Formula, System, Method, Remark, Result
gas-phase silylation Hf(N(CH3)2)3Cp + SiH4 → Hf(N(CH3)2)2(SiH3)Cp + HN(CH3)2, -, PW6B95-D3(BJ)//ωB97X-D3(BJ), not checked against measurements, enthalpy of reaction at 298 K 67.7 kJ/mol
the gas-phase protolysis WCl5 + HBr → WBrCl4 + HCl, -, PBE0-D3(BJ)//ωB97X-D3(BJ), the same calculation in ωB97M-V missed its lab check on transition metals' reaction enthalpies; strong spin-orbit coupling is left out, enthalpy of reaction at 298 K -5.9 kJ/mol
the gas-phase oxidative addition Cu(hfac) + SiH2Cl2 → Cu(SiH2Cl)(hfac)Cl, hfac: hexafluoroacetylacetonate, PBE0-D3(BJ)//ωB97X-D3(BJ), "the same calculation in ωB97M-V missed its lab check on transition metals' reaction enthalpies; a species has a lower, rearranged form; a species is a high-lying triplet, not what would really form", enthalpy of reaction at 298 K 141.4 kJ/mol
bimolecular gas-phase insertion step SiF2 + ReCl5 → Re(SiClF2)Cl4, -, r2SCAN-D4//ωB97X-D3(BJ), the same calculation in ωB97M-V missed its lab check on transition metals' reaction enthalpies; strong spin-orbit coupling is left out, enthalpy of reaction at 298 K -215.1 kJ/mol
"Pt(CH3)2(CO)2 + HI → PtH(CH3)2I(CO)2 (gas phase, oxidative addition)", -, PBE0-D3(BJ)//ωB97X-D3(BJ), the same calculation in ωB97M-V missed its lab check on transition metals' reaction enthalpies; the path may end in a higher isomer of the product, enthalpy of reaction at 298 K -18.1 kJ/mol
bimolecular gas-phase insertion step SiH2 + MoBr4 → Mo(SiH2Br)Br3, -, r2SCAN-D4//ωB97X-D3(BJ), the same calculation in ωB97M-V missed its lab check on transition metals' reaction enthalpies, enthalpy of reaction at 298 K -240.7 kJ/mol
bimolecular gas-phase insertion step GeH2 + TaBr5 → Ta(GeH2Br)Br4, -, PW6B95-D3(BJ)//ωB97X-D3(BJ), the same calculation in ωB97M-V missed its lab check on transition metals' reaction enthalpies; the bond is only partly broken in the product, enthalpy of reaction at 298 K -167.6 kJ/mol
the gas-phase protolysis Hf(OH)2Cl2 + H2O → Hf(OH)3Cl + HCl, -, r2SCAN-D4//ωB97X-D3(BJ), the same calculation in ωB97M-V missed its lab check on transition metals' reaction enthalpies, enthalpy of reaction at 298 K 31.8 kJ/mol
gas-phase conversion of TaH3F2 to TaH4F via protonolysis by H2 with release of HF, -, PBE0-D3(BJ)//ωB97X-D3(BJ), the same calculation in ωB97M-V missed its lab check on transition metals' reaction enthalpies, enthalpy of reaction at 298 K 217.2 kJ/mol
gas-phase ligand-exchange reaction GaF3 + In(CH3)3 → Ga(CH3)F2 + In(CH3)2F, -, PBE0-D3(BJ)//ωB97X-D3(BJ), not checked against measurements, enthalpy of reaction at 298 K -63.3 kJ/mol
gas-phase oxygen transfer NbCp(CO)3 + N2O → NbOCp(CO)3 + N2, -, ωB97M-V//ωB97X-D3(BJ), this method missed its lab check on transition metals' reaction enthalpies, enthalpy of reaction at 298 K -381.3 kJ/mol; ΔG of reaction at 100 °C and 1 bar -384.1 kJ/mol; ΔG of reaction at 200 °C and 1 bar -384.9 kJ/mol; ΔG of reaction at 300 °C and 1 bar -385.9 kJ/mol; ΔG of reaction at 400 °C and 1 bar -387.0 kJ/mol
gas-phase ligand exchange via proton transfer PtCl2(CO)2 + (CH3)2NNH2 → Pt(CH3N(CH3)NH)Cl(CO)2 + HCl, -, ωB97M-V//ωB97X-D3(BJ), this method missed its lab check on transition metals' reaction enthalpies, enthalpy of reaction at 298 K 49.4 kJ/mol; ΔG of reaction at 100 °C and 1 bar 61.0 kJ/mol; ΔG of reaction at 200 °C and 1 bar 64.6 kJ/mol; ΔG of reaction at 300 °C and 1 bar 68.1 kJ/mol; ΔG of reaction at 400 °C and 1 bar 71.6 kJ/mol
Sn(N(CH3)2)4(g) + OH(g) → Sn(CH3NCH2)(N(CH3)2)3(g) + H2O(g), -, PBE0-D3(BJ)//ωB97X-D3(BJ), -, enthalpy of reaction at 298 K -116.3 kJ/mol
gas-phase abstraction Mo((CH3)3CN)2(N(CH3)2)2 + CH3 → Mo((CH3)3CN)2(CH3NCH2)(N(CH3)2) + CH4, -, r2SCAN-D4//ωB97X-D3(BJ), the same calculation in ωB97M-V missed its lab check on transition metals' reaction enthalpies, enthalpy of reaction at 298 K -71.5 kJ/mol
gas-phase conversion of AlH(CH3)2 to AlH(CH3)(OOH) via protonolysis by H2O2 with release of CH4, -, PW6B95-D3(BJ)//ωB97X-D3(BJ), -, enthalpy of reaction at 298 K -160.1 kJ/mol
gas-phase conversion of RhClF2 to RhF3 via protonolysis by HF with release of HCl, -, r2SCAN-D4//ωB97X-D3(BJ), the same calculation in ωB97M-V missed its lab check on transition metals' reaction enthalpies, enthalpy of reaction at 298 K 80.0 kJ/mol
the gas-phase ligand exchange BHBr2 + BH3 → BH2Br + BH2Br, -, PW6B95-D3(BJ)//ωB97X-D3(BJ), not checked against measurements, enthalpy of reaction at 298 K -13.3 kJ/mol
"gas-phase transfer of the allyl ligand from CpNi(allyl) to BCl3, yielding CpNiCl and BCl2CH2CHCH2", -, r2SCAN-D4//ωB97X-D3(BJ), not checked against measurements, enthalpy of reaction at 298 K 28.5 kJ/mol
the gas-phase insertion YCl3 + SiF2 → Y(SiClF2)Cl2, -, r2SCAN-D4//ωB97X-D3(BJ), the same calculation in ωB97M-V missed its lab check on transition metals' reaction enthalpies; the bond is only partly broken in the product, enthalpy of reaction at 298 K -87.8 kJ/mol
the gas-phase ligand exchange TiH2Cl2 + SiH4 → TiH3Cl + SiH3Cl, -, ωB97M-V//ωB97X-D3(BJ), not checked against measurements, enthalpy of reaction at 298 K 115.2 kJ/mol; ΔG of reaction at 100 °C and 1 bar 111.8 kJ/mol; ΔG of reaction at 200 °C and 1 bar 110.6 kJ/mol; ΔG of reaction at 300 °C and 1 bar 109.4 kJ/mol; ΔG of reaction at 400 °C and 1 bar 108.1 kJ/mol
the gas-phase protolysis BH2CH3 + H2 → BH3 + CH4, -, PBE0-D3(BJ)//ωB97X-D3(BJ), -, enthalpy of reaction at 298 K 0.8 kJ/mol
gas-phase protolysis of the aluminum complex Al(CH3CH(CH3)O)(CH3)2 by N2H4 to give Al(CH3CH(CH3)O)(NH2NH)(CH3) + CH4, -, PW6B95-D3(BJ)//ωB97X-D3(BJ), -, enthalpy of reaction at 298 K -97.1 kJ/mol
gas-phase ligand exchange TaH3Cp2 + SiH3N(CH3)2 → TaH2(N(CH3)2)Cp2 + SiH4, -, PBE0-D3(BJ)//ωB97X-D3(BJ), not checked against measurements, enthalpy of reaction at 298 K 64.9 kJ/mol
gas-phase conversion of RhH2F4 to RhH3F3 via protonolysis by H2 with release of HF, -, PW6B95-D3(BJ)//ωB97X-D3(BJ), "the same calculation in ωB97M-V missed its lab check on transition metals' reaction enthalpies; a species has a lower, rearranged form; a species is a high-lying quartet, not what would really form", enthalpy of reaction at 298 K -137.2 kJ/mol